compound	space group	case	functional	remark	result
Cr-Mn-Ga compound CrMn2Ga	P4/mmm	(110) surface, 6.0 Å film	GGA-PBEsol	doubtful	electronic density of states near the Fermi level (within about 0.2 eV) 0.700 states/eV per atom; spin polarization near E_F -42.71 %; highest spin moment of any atom 2.377 μB
ZnMoF6 (zinc molybdenum fluoride)	C2/m	-	r2SCAN meta-GGA	-	highest spin moment of any atom 1.257 μB
Sr4BiP2 (strontium bismuth phosphide)	I-42d	-	HSE03	-	electronic density of states near the Fermi level (within about 0.4 eV) 0.672 states/eV per atom; VRH shear modulus G 11.80 GPa; VRH Young's modulus 31.63 GPa; elastic tensor component C11 61.06 GPa; elastic tensor component C12 22.37 GPa; elastic tensor component C13 12.47 GPa
La-Ir-Cu compound La2Ir2Cu	C2/m	neutral Cu on the Ir site (Cu(Ir)), 30-atom cell, from the pure elements	optB88-vdW	doubtful: it includes the strain energy of another functional's geometry	formation enthalpy 1.10 eV
Ni-Au-Cu-Sn compound Ni2AuCuSn4	P-3m1	(10-10) surface, 3.5 Å film	r2SCAN+rVV10	-	E_vac − E_F 4.51 eV
Ba2IrO4 (barium iridium oxide)	I4/mmm	Lu substitutional on Ba (Lu(Ba)), 1 in 10	r2SCAN+D3(BJ)	-	electronic density of states near the Fermi level (within about 0.4 eV) 0.418 states/eV per atom
BaAgSF(100) surface	P4/nmm	12.6 Å film	GGA-PBEsol	-	CBM depth below vacuum 2.60 eV
Cd2Zn3O5	Imm2	Ag substituting for Cd, 1 in 6	MACE-MPA-0 (machine-learned potential)	-	substitutional energy 2.35 eV
MoSi7C8	I-4m2	Ge substituting for Si (site 1 of 2), 1 in 14	r2SCAN meta-GGA	-	electronic density of states near the Fermi level (within about 0.4 eV) 0.069 states/eV per atom; spin polarization near E_F 49.34 %; net μ_spin per cell 3.961 μB; highest spin moment of any atom 1.100 μB
Ca2MgPd3Sb4	P-4m2	neutral Ca interstitial, 30-atom cell	GAM	-	electronic density of states near the Fermi level (within about 0.4 eV) 0.343 states/eV per atom
V-Cu-Al compound VCuAl	P4/nmm	(100) surface, 7.6 Å film	DFT-LDA	-	E_vac − E_F 4.04 eV
Ir4Co6NiPtAl4	Fmmm	-	GGA-PBEsol	-	ν_H 0.319; polycrystalline P-wave velocity 5.245 km s⁻¹; transverse acoustic velocity v_T in polycrystalline form 2.704 km s⁻¹; θ_D from the mean sound velocity 389.7 K
BaSrZrMnO6	F-43m	-	HSE06 hybrid DFT	not the ground state	computed VBM–CBM gap 3.23 eV
CdSnGe2O7	Imma	Ag substitutional on Cd (Ag(Cd)), 1 in 4	GGA-PBEsol	-	net μ_spin per cell 1 μB; highest spin moment of any atom 0.412 μB
Hf3Cu4SiGe	P-6	-	GGA-PBEsol	-	E_form -0.51 eV/atom
Zr-Ir-Rh-In compound ZrIrRhIn	I-4m2	-	r2SCAN meta-GGA	-	lattice parameter a 4.350 angstrom; cell length c 7.180 angstrom